C2H4 on Ca in MgO(001) at −3% strain by PBE-D3 => distance from the site 3.01 Å, shift of the vacuum level -0.26 eV
WSe2 with 10^20.65 niobium dopant atoms per cubic centimetre, synthesized at 1100 °C with the anion share set to 0.76 by VASP (PBEsol with hybrid band edges) => log10 of the holes per cm³ 20.65, acceptor level 0.139 eV, supersaturation -0.121 eV
HfO2: monoclinic HfO2 with 1 O and 2 Ta added, and 2 Hf removed, in charge state +1, structure 02d755 by r2SCAN => energy from the start 0.03 eV
Y5Cl (P-3m1) by r2SCAN => volume 30.3 Å³/atom